We ran PET-OMat-S (machine-learned potential) on LaCoP (I41md, no. 109) ((001) plane strained biaxially by -1.6%) and found that its lowest optical phonon frequency at Γ (imaginary shown as negative) is 91.22 cm^-1.